DFT results

compound  symmetry  system  functional  remark  result
ZrC (zirconium(IV) carbide)  Fm3̄m  Mn dissolved, chemical potentials bounded by the elemental phases or spontaneous vacancy formation, competing compounds not considered  optB86b-vdW on r²SCAN geometries  the same calculation in r2SCAN missed its lab check; this route is in doubt  activation energy for Zr-vacancy-mediated diffusion at equilibrium under Zr-rich conditions, referenced to the most stable site 10.98 eV; equilibrium activation energy Q for diffusion via C vacancies in the Zr-rich limit, measured from its lowest-energy site 3.39 eV; equilibrium activation energy Q for diffusion via Zr vacancies in the C-rich limit, measured from its lowest-energy site 9.79 eV; activation energy for C-vacancy-mediated diffusion at equilibrium under C-rich conditions, referenced to the most stable site 6.95 eV
ZrB2  P6/mmm  dissolved K, rich limits set by the pure elements or spontaneous vacancies, ignoring other compounds  DFT (r2SCAN)  this method missed its lab check; may not be converged with the cell's size; this route is in doubt  activation energy for Zr-vacancy-mediated diffusion at equilibrium under Zr-rich conditions, referenced to the most stable site 10.54 eV; equilibrium activation energy Q for diffusion via Zr vacancies in the B-rich limit, measured from its lowest-energy site 7.34 eV